DFT results

Au (Fm-3m), Ca substituting for Au, 6.25% Ca; WC+SOC; electronic density of states near the Fermi level (within about 0.4 eV): 0.306 states/eV per atom
YCuAl<sub>2</sub> (C2/m), neutral point defect O<sub>i</sub>, 36 atoms/cell; DFT-PBEsol; electronic density of states near the Fermi level (within about 0.4 eV): 0.484 states/eV per atom
RhPtCu<sub>2</sub> (P4/mmm); r²SCAN+SOC; electronic density of states near the Fermi level (within about 0.4 eV): 1.275 states/eV per atom
Sr<sub>5</sub>Pt<sub>2</sub>Sn (I4/mcm); DFT-PBEsol; electronic density of states near the Fermi level (within about 0.4 eV): 0.558 states/eV per atom; Hill-averaged shear modulus G<sub>H</sub>: 17.55 GPa; VRH Young's modulus: 45.19 GPa; c<sub>11</sub>: 56.54 GPa; c<sub>12</sub>: 31.83 GPa; c<sub>13</sub>: 24.63 GPa
Pt<sub>4</sub>SSe<sub>3</sub>Te<sub>4</sub> (Pm), neutral point defect Pt<sub>Te</sub> (site 3 of 4), 24 atoms/cell; vdW-DF; electronic density of states near the Fermi level (within about 0.4 eV): 0.292 states/eV per atom
BaPtIrGe<sub>2</sub> (I-4m2), neutral point defect Vac<sub>Ir</sub>, 25 atoms/cell; N12; electronic density of states near the Fermi level (within about 0.4 eV): 0.463 states/eV per atom
BaIrGaO<sub>6</sub> (P312); mBEEF; electronic density of states near the Fermi level (within about 0.4 eV): 0.583 states/eV per atom
Ba<sub>4</sub>Pb<sub>2</sub>Bi<sub>5</sub> (P2/m); DFT (LDA); electronic density of states near the Fermi level (within about 0.4 eV): 0.476 states/eV per atom